Computed values

Q: What does PBE give for CuSe in Fm-3m?
A: The density of states within about 0.2 eV of the Fermi level is 0.530 states/eV per atom, the mean Fermi velocity is 8.121 10⁵ m/s and the energy relative to the P63/mmc structure is 70.62 meV/atom.

Q: What does PBE+U give for CdZnS2 in P3m1 (+1% biaxial strain in the (0001) plane)?
A: The theoretical band gap is 1.51 eV.